Calculated properties

Formula	Space group	Case	Functional	Result
cubic Ir1 Ni1 Y2(110) surface	Fm3̄m, #225	thickness t = 7.1 Å	DFT (r2SCAN)	electronic density of states near the Fermi level (within about 0.2 eV) 0.664 states/eV per atom
CrB-type YGe	Cmcm	(110) surface, 3.9 Å film	hybrid DFT (HSE06)	electron work function 2.65 eV
Rb2LiCoCl6	P-3m1	(11-20) surface, 10.3 Å film	vdW-DF3-opt2	conduction band minimum below the vacuum level 5.14 eV
Nb2CSb	R-3m	-	DFT (PBEsol)	compression modulus 179 GPa